First-principles data

crystal	symmetry	system	theory	remark	result
Ba2NbN3	C2/c, no. 15	-	r2SCAN+D3(BJ)	doubtful: it includes the strain energy of another functional's geometry	formation energy from the elements -1.29 eV atom⁻¹
HfSnTe4	P3m1, no. 156	I at the Te position (I(Te)) (site 3 of 4), 1 in 16	rev-vdW-DF2	-	energy of substitution -0.44 eV
Nb2MoS5Se	Cm, no. 8	-	HSE06+D3(BJ)	-	electronic DOS in a window of about ±0.4 eV centered on the Fermi energy 0.480 states/eV per atom
RaN2	C2/c, no. 15	-	DFT (r2SCAN)	-	calculated Eg 0.00 eV